First-principles data

cyclo[CCHCHCHCH](ads) on Rh(100) by rev-vdW-DF2 → q_Bader(ads) -0.26 e, change in work function due to adsorption of one adsorbate per 1.16 nm² -0.58 eV, highest-frequency harmonic mode of the adsorbate 3107 cm^-1
inward hopping of N at the Si termination of TaSi2(10-12), the most weakly bound atom of an adsorbed layer of 4.9 N atoms/nm² (5 per cell), with the others left on the surface, from its most stable site on the surface to that up to 2.15 Å deep by BEEF-vdW + harmonic transition-state theory on rescaled rev-vdW-DF2 geometries and vibrations (remark: not checked against measurements) → log₁₀ rate constant (s⁻¹) at 200 °C 3.1, log₁₀ rate constant (s⁻¹) at 300 °C 4.9, log₁₀ rate constant (s⁻¹) at 400 °C 6.1
monoclinic hafnium oxide, Sr–W defect pair (SrHf–WHf), in its lowest form at each charge by DD-r2SCAN (remark: not checked against measurements) → defect relaxation volume in charge state -2 at EF = E_VBM 13.8 Å³, V_rel (q = -2, EF = CBM) 11.3 Å³
initially bare bixbyite-type Y2O3(111) after O → 2 Br exchange at 4.6 O sites per nm², reaction O(surface) + 2 HBr(g) → 2 Br(surface) + H2O(g), 1.94 nm² cell by r2SCAN+rVV10 (remark: not checked against measurements; a rebuilt layer, which a real surface needn't reach) → mean energy change of the reaction on going from zero to this coverage -2.61 eV, interval-averaged reaction energy (coverage from 3.1/nm² to the current coverage) -1.33 eV
a single W adatom on Al(111) under 1.5% of biaxial compression by transition-state theory on r2SCAN+rVV10 (remark: not checked against measurements; the adatom is metastable, as it's lower once it enters or rearranges the surface; the prefactor is assumed, and may be tenfold off) → Γex per path for adatom exchange with a surface atom at 25 °C 3000 s⁻¹, Γex per path for adatom exchange with a surface atom at 100 °C 280000 s⁻¹, Γex per path for adatom exchange with a surface atom at 250 °C 5.4e+07 s⁻¹, Γex per path for adatom exchange with a surface atom at 400 °C 1.1e+09 s⁻¹
sapphire (alumina), Re dopant on an Al site (ReAl), net spin 1 μB at charge -3 and 0 μB at charge -4 by HISS + one-dimensional multiphonon theory with HSE06 coupling (remark: one charge is never the lowest (negative U); an unsure charge correction; the repulsion is overstated; such values missed their lab check badly, and real capture can be far faster) → electron capture cross section by direct multiphonon emission at 300 K for the defect in charge state -3 1.2e-20 cm²
gaseous dichlorosilane (SiH2Cl2), Cl atom (bonded to Si; one of 2 alike), isolated molecule by all-electron r2SCAN ΔSCF on r2SCAN+rVV10 geometries → Cl 2p3/2 core-level shift (CLS) from the line of Cl bound to H in gas-phase HCl -0.92 eV
gas-phase dissociative ionization e⁻ + Mg(EtCp)(NH2) → Mg(EtCp)⁺ + NH2 + 2 e⁻ by CCSD(T)//ωB97X-D3(BJ) (remark: not checked against measurements) → 0 K thermochemical threshold energy 10.02 eV